Q: What does PET-OMat-S (machine-learned potential) give for Cs2SnPbCl6 (P4/mmm) (1 + 1 superlattice)?
A: The V/N is 36.8 Å³/atom.

Task: estimate the MACE-MPA-0 (machine-learned potential) result for Al2GaScO6 (Cm) (2 + 2 superlattice) (remark: doubtful: it relaxed to a cell whose proportions differ from the given one's by over 8%).
Answer: V/N 10.8 Å³/atom